Calculated properties

DFT-HSE06 gives a Ge substitutional on Sn (Ge_{Sn}) in hexagonal BaAu2Sn (P63/mmc, #194) (1 in 8) a D(E) averaged from about 0.4 eV below to about 0.4 eV above EF of 0.382 states/eV per atom.
BEEF-vdW predicts that a neutral Zn vacancy (V_{Zn}) in triclinic Y8IrZn2 (P-1, #2) (33-atom cell, from the pure elements) (remark: doubtful: it includes the strain energy of another functional's geometry) has a defect formation energy of 1.36 eV.
DFT-HSE06 predicts that rhombohedral GaAl3BAs5 (R3m, #160) has a unit-cell parameter a of 3.898 angstrom, a c-axis lattice parameter of 48.07 angstrom, a ρ_calc of 4.221 g/cm3, a mean NN distance of 2.338 angstrom and a shortest nearest-neighbor distance of 2.063 angstrom.
AM05 gives a neutral Ag interstitial (Ag_{i}) in hexagonal PdAuAg6 (P-6m2, #187) (24-atom cell, from the pure elements) (remark: doubtful: it includes the strain energy of another functional's geometry) a defect formation energy of 2.65 eV.
DFT-HSE06 predicts that a Cr substitutional on vanadium (Cr_{V}) in monoclinic calcium metavanadate (CaV2O6) (C2/m, #12) (1 in 6) (remark: doubtful) has a theoretical width of the largest electronic gap close to EF of 3.292 eV.
DFT-r2SCAN gives rhombohedral Co2PtNi3 (R-3m, #166) a unit-cell parameter a of 5.055 angstrom, a c-axis lattice parameter of 18.78 angstrom, a ρ_calc of 11.72 g/cm3, a mean NN distance of 2.503 angstrom and a shortest nearest-neighbor distance of 2.496 angstrom.
r²SCAN+SOC predicts that a neutral Ba vacancy (V_{Ba}) in tetragonal Ba2CuO2F2 (I4/mmm, #139) (35-atom cell, from the pure elements) (remark: doubtful: it includes the strain energy of another functional's geometry) has a defect formation energy of 6.60 eV.
DFT-HSE06 predicts that the (101) surface of MgScNi (P4/mmm) (9.1 Å film) has a work function Φ of 3.56 eV.